formula, functional, remark, "formation energy (against CH4(g), H2O(g) and H2(g)) [eV]"
cyclo-C(CC)CHCH(O)CHCH adsorption structure on Ru(10-11), rev-vdW-DF2, this method missed its lab check, 6.46